DFT results

Compound	Case	Functional	Remark	Nuclear quadrupole coupling constant C_Q of ⁶⁷Zn [MHz]
melt-quenched amorphous InGaZnO₄ (quench rate 3 K/ps)	Zn atom (bonded to 4 O; 3.81 Å from the defect) at an O vacancy holding one H (charge -1; as H on metal; the missing O was bonded to 1 Ga and 2 Zn; nearest metals Ga at 1.8 Å, Zn at 2.0 Å, Zn at 2.7 Å, Ga at 3.0 Å and Ga at 3.3 Å)	HSE06 on r2SCAN geometries	such values missed their lab check; a learned potential made the glass; metals trap two of the electrons, and in HSE06 such forms are almost never as stable as charge +1; includes a lasting rearrangement of the glass	30.1